| Compound | Case | Method | Remark | Lower end of the Pt–Pt bond-length range [Å] | max. Pt-Pt bond distance [Å] | Distance from surface Pt to the bonded Cl atom of the adsorbate [Å] |
|---|---|---|---|---|---|---|
| pristine platinum (111) substrate | surface Pt atom (bonded to 9 Pt, and to Cl of the adsorbate; level with the adsorbate-free surface's top heavy atom; one of 4 alike) beside the adsorbed product of the step TaCl5 → TaCl4* + Cl*, adsorbate coverage of 0.94 per nm² | r2SCAN+rVV10 | the program warned about the relaxation's electronic state; the product may have lower forms | 2.68 | 2.97 | 2.47 |